r2SCAN+U run on Sr2FeTaO6 (010) surface (space group P21/c, No. 14), terminated by 2 O, with Sr2FeTaO2 beneath finished: computed surface band gap = 2.05 eV
r2SCAN run on stannite copper magnesium tin sulfide (102) surface, Cu2MgSnS4-terminated, with Cu2MgSnS4 beneath finished: computed surface band gap = 0.62 eV